| Compound | Symmetry | Case | Method | Remark | Result |
|---|---|---|---|---|---|
| amorphous indium gallium oxide with an atomic In:Ga ratio of 1:5 | - | O atom (neighbours Ga at 1.81 Å (which has 4 O), Ga at 2.03 Å (6 O), In at 2.20 Å (5 O)), defect-free, melt-quenched sample 1 | r²SCAN | not checked against measurements; a learned potential made the glass | initial-state O 1s core-level shift (CLS) from the mean O binding energy in the defect-free film 0.01 eV |
| hydroxylated wurtzite ZnO(0001), with 5.6 bridging OH per nm² | - | surface Zn atom (bonded to 3 O, and to N of the adsorbate; 1.2 Å below the adsorbate-free surface's top heavy atom) beside the adsorbed product of the step O-H* + Sn(NMe2)4 → O-Sn(NMe2)3* + HNMe2, coverage 0.92 per nm² | PBEsol ΔSCF on r2SCAN+rVV10 geometries | its lab check passed, but had no case like this; the slab has an unscreened polarization field; the slab's own field lowers the top's lines by roughly 0.2 eV against the substrate's; the product may have lower forms | binding energy offset of the zinc 2p3/2 photoemission peak from the substrate's own peak 0.12 eV |
| β-Si3N4 | P63/m | Sn on Si's site, neutral, 1e20 defects/cm³, averaged over directions | PBEsol (partly with r2SCAN force constants) + T-matrix and Boltzmann transport | the same calculation in r2SCAN missed its lab check; may not be converged in the phonon mesh; this method makes the pure crystal's conductivity far too high | lattice contribution to thermal conductivity at room temperature including boundary scattering with L_b = 20 nm 16.0 W m⁻¹ K⁻¹; lattice contribution to thermal conductivity at room temperature including boundary scattering with L_b = 100 nm 27.3 W m⁻¹ K⁻¹; lattice contribution to thermal conductivity at room temperature including boundary scattering with L_b = 1000 nm 39.9 W m⁻¹ K⁻¹ |
| intermediate in the gas-phase addition of HCHO to MoO₂Br₂ to form Mo(HCOO)(OH)Br₂ | - | singlet, whose only reacting bonds are the old H-C and the new C-O | r2SCAN-D4//ωB97X-D3(BJ) | not checked against measurements | H(298 K) − ΣH(free reactants, 298 K) -12.7 kJ mol⁻¹ |
| an O vacancy holding one H in amorphous In2O3 | - | - | HSE06 (relaxed in HSE06) | a learned potential made the glass; not checked against measurements | standard deviation over vacancy sites of the energy change per H on trapping H from H₂ gas, charge +2 for the empty and +1 for the filled vacancy, Fermi level at the conduction band minimum (CBM) 0.35 eV |
| amorphous indium zinc oxide with an atomic In:Zn ratio of 2:1 | - | In atom (bonded to 5 O at 2.07 to 2.24 Å), defect-free, melt-quenched sample 1 | r²SCAN | such values missed their lab check, which had only other elements; a learned potential made the glass | ¹¹⁵In C_Q -297 MHz; electric-field-gradient (EFG) asymmetry η 0.77 |
| a-SiO₂ slab with 4.1 surface OH per nm² | - | reaction O-H* + HfCpCl3 → O-HfCl3* + CpH (HfCpCl3 = trichloro(cyclopentadienyl)hafnium) at a full inhibitor layer of bis(dimethylamino)dimethylsilane (bound by SiMe2(NMe2)2 + H* → SiC4H12N* + C2H7N; 2.1 per nm²), A = 1.45 nm² per cell | ωB97M-V//r2SCAN+rVV10 | not checked against measurements; an unconfirmed saddle; one patch of a glass that a learned potential made; the slab has a lower form | E_TS − E(separated reactants) 1.21 eV; activation barrier from the adsorbed state 2.08 eV; change in transition-state energy due to the inhibitor (inhibited − uninhibited, most favorable site on each) 1.09 eV |
| bare anatase TiO2(101) | - | ordered monolayer of the phosphonic acid C11H25O3P (R-PO(OH)2 → RPO3H* + H*, R = undecyl, H* on a surface anion), 5.17 molecules per nm², 2 per cell | rev-vdW-DF2 | this kind of calculation missed its lab check; such changes were mostly too negative; protons moved, so the layer isn't quite the equation's product | WF shift vs. uncoated substrate (flat-band vacuum-level step) -1.45 eV |